{"formula": "K2AuGaI6", "sg": "P4/mmm, no. 123", "xc": "WC", "remark": "doubtful: it includes the strain energy of another functional's geometry", "formation energy [eV per atom]": -0.87}
{"formula": "Ba3CdF8", "sg": "Pm, no. 6", "xc": "DFT (PBEsol)", "formation energy [eV per atom]": -3.39}
{"formula": "alpha-quartz-type carbon dioxide", "xc": "SevenNet-l3i5 (machine-learned potential)", "formation energy [eV per atom]": -0.72}
{"formula": "Ag2CuSn", "sg": "Fm-3m, no. 225", "xc": "MACE-MPA-0 (machine-learned potential)", "formation energy [eV per atom]": 0.10}
{"formula": "LiCuH2", "sg": "R-3m", "case": "started as R-3m", "xc": "DFT (PBE)", "formation energy [eV per atom]": -0.12}
{"formula": "α-alumina", "xc": "DFT-LDA", "formation energy [eV per atom]": -3.51, "measured": "formation enthalpy -1669.8 kJ/mol (α (corundum), 298 K)"}
{"formula": "TaNb2C3", "sg": "Immm, no. 71", "xc": "MACE-MPA-0 (machine-learned potential)", "formation energy [eV per atom]": -0.58}
{"formula": "BaScVO4", "sg": "Cmcm, no. 63", "xc": "PBE+U", "formation energy [eV per atom]": -2.87}
{"formula": "Tl5Sb4Bi", "sg": "I-4m2, no. 119", "xc": "DFT (PBEsol)", "remark": "doubtful: it includes the strain energy of another functional's geometry", "formation energy [eV per atom]": 0.20}
{"formula": "Sr2NbSnO6", "sg": "P4/mmm", "xc": "r2SCAN meta-GGA", "remark": "doubtful: it includes the strain energy of another functional's geometry", "formation energy [eV per atom]": -2.73}
{"formula": "ordered Hf0.5Ti0.5Si", "sg": "Cmmm, no. 65", "xc": "DFT (PBE)", "formation energy [eV per atom]": -0.47}
{"formula": "Mg3Sc3Tl2", "sg": "Amm2", "xc": "MACE-MPA-0 (machine-learned potential)", "formation energy [eV per atom]": -0.11}
{"formula": "tetragonal lithium indium oxide", "xc": "DFT (PBEsol)", "formation energy [eV per atom]": -1.81}
{"formula": "tetragonal PbTiO3", "sg": "P4mm", "xc": "DFT-LDA", "remark": "doubtful: it relaxed to a cell whose proportions differ from the given one's by over 8%", "formation energy [eV per atom]": -2.63, "measured": "formation enthalpy -1198.7 kJ/mol (macedonite, 298.15 K)"}
{"formula": "B2NSb", "sg": "R3m", "xc": "DFT-LDA", "formation energy [eV per atom]": 0.48}
{"formula": "TiV", "sg": "P-6m2, no. 187", "xc": "DFT (PBEsol)", "formation energy [eV per atom]": 0.21}